Calculations on BrCl2Y (C2/m, #12) with r2SCAN+rVV10 yield a chlorine electric field gradient (V_zz) of -3.89 ×10²¹ V/m², a (V_xx − V_yy)/V_zz at the Cl site of 0.51, an unsigned quadrupole coupling constant (QCC) of Cl of 7.68 MHz and a highest ν_NQR(Cl) of 4.00 MHz.
With r2SCAN, we obtain for BCrFe (Fmmm, #69) a mean Cr Bader volume of 9.4 Å³, a mean Fe Bader volume of 10.0 Å³ and a mean B Bader volume of 8.3 Å³.
With r2SCAN, we obtain for Nb12RhSn3 (Pmmm, #47) a mean Nb Bader volume of 17.0 Å³, a mean Rh Bader volume of 21.3 Å³ and a mean Sn Bader volume of 22.2 Å³.
Calculations on Ir9Mn2Ni (P4/mmm, #123) with r2SCAN yield an E_form of -0.13 eV per atom.
With r2SCAN, we obtain for As2CuSn (I-42d, #122) a copper electric field gradient (V_zz) of 0.13 ×10²¹ V/m², a (V_xx − V_yy)/V_zz at the Cu site of 0.00, an unsigned quadrupole coupling constant (QCC) of Cu of 0.694 MHz, a highest ν_NQR(Cu) of 0.347 MHz, a tin electric field gradient (V_zz) of 0.53 ×10²¹ V/m² and a (V_xx − V_yy)/V_zz at the Sn site of 0.00.
Calculations on Ca2HfO6Zr (P21/c, #14) with r2SCAN yield a stiffness coefficient c46 of 0.4 GPa.
With r2SCAN, we obtain for Ga4MgSc5 (P4/mmm, #123) a calculated E_gap of 0.00 eV.
Calculations on Mg3N4Tc (Pmn21, #31) with r2SCAN yield an occupation n_4d per Tc atom of 4.7, a Tc 4d-band center vs. E_F (occupied states) of -5.90 eV, an occupation n_2p per N atom of 4.5 and a N 2p-band center vs. E_F (occupied states) of -4.41 eV.
With r2SCAN, we obtain for CrPd14Sc (P4/mmm, #123) an E_form of -0.26 eV per atom.
Calculations on C16H10N4O4 (P-1, #2) with r2SCAN+rVV10 yield an electron band mass of 9.60 m0.
With r2SCAN+rVV10, we obtain for CdPSbSn (I212121, #24) a cadmium electric field gradient (V_zz) of -4.50 ×10²¹ V/m², a (V_xx − V_yy)/V_zz at the Cd site of 0.19, a tin electric field gradient (V_zz) of -4.13 ×10²¹ V/m², a (V_xx − V_yy)/V_zz at the Sn site of 0.67, an antimony electric field gradient (V_zz) of -25.4 ×10²¹ V/m² and a (V_xx − V_yy)/V_zz at the Sb site of 0.72.
With r2SCAN, we obtain for Mo3Zr (P4/mmm, #123) an E_form of 0.01 eV per atom.
Calculations on AsCu2F6 (C2/c, #15) with r2SCAN+U+rVV10 yield a V/N of 13.2 Å^3/atom.
With r2SCAN, we obtain for Ca2PdSi (P21/m, #11) a bare Drude plasma energy of 2.34 eV, a minimum unscreened plasma energy over polarizations of 0.99 eV, an energy of the lowest plasmon mode of 11.48 eV, a plasmonic figure of merit −ε′/ε″ at 633 nm of 0.05, a solar absorptivity of the opaque material of 50 % and a T_lum (film thickness 10 nm) of 40 %.
Calculations on C3H14N2O11S2U (P2/c, #13) with r2SCAN+rVV10 yield an occupation n_5f per U atom of 2.6, an occupied U 5f band center relative to the valence band maximum of -1.64 eV, an occupation n_2p per C atom of 3.0, an occupied C 2p band center relative to the valence band maximum of -4.33 eV, an occupation n_2p per O atom of 4.8 and an occupied O 2p band center relative to the valence band maximum of -2.64 eV.
Calculations on Ga8PdZr2 (P4/mmm, #123) with r2SCAN yield an unsigned quadrupole coupling constant (QCC) of Pd of 35.8 MHz and a highest ν_NQR(Pd) of 10.7 MHz.
With r2SCAN+rVV10, we obtain for Cs4O4Pb (P21/c, #14) an occupation n_2p per O atom of 5.1 and an occupied O 2p band center relative to the valence band maximum of -0.72 eV.
With r2SCAN+U, we obtain for Fe2K3O12P3 (C2/c, #15) an occupation n_3p per K atom of 6.0, an occupied K 3p band center relative to the valence band maximum of -11.39 eV, an occupation n_3d per Fe atom of 5.6, an occupied Fe 3d band center relative to the valence band maximum of -5.70 eV, an occupation n_3p per P atom of 1.0 and an occupied P 3p band center relative to the valence band maximum of -4.93 eV.
Calculations on the 197Au Mössbauer spectrum of AuCu4Y (F-43m, #216) with r2SCAN yield a QS(Au) of 0.00 mm/s.
With r2SCAN+rVV10, we obtain for NaH4I (Immm) an electron band mass of 0.70 m0.
With r2SCAN+rVV10, we obtain for Ag2STe2 (C2/m, #12) a stiffness coefficient c44 of 7.0 GPa, a stiffness coefficient c55 of 17.7 GPa, a stiffness coefficient c66 of 4.3 GPa, a stiffness coefficient c15 of 3.3 GPa, a stiffness coefficient c25 of -4.8 GPa and a stiffness coefficient c35 of 8.9 GPa.
With r2SCAN+U, we obtain for Cl6InLiMn (P42nm, #102) an occupied Cl 3p band center relative to the valence band maximum of -1.98 eV.
With r2SCAN, we obtain for Al3Mg2Pd2 (C2/m, #12) a hyperbolic spectral bandwidth Δ(ħω) of 0.00 eV and a mean imaginary dielectric constant ε₂ due to interband transitions at wavelengths of 800 to 2500 nm of 32.
Calculations on HoAg2In (Fm-3m) with r2SCAN yield a reflectivity at 450 nm of 51 %, a reflectivity at 550 nm of 61 %, a reflectivity at 633 nm of 56 % and a reflectivity at 650 nm of 55 %.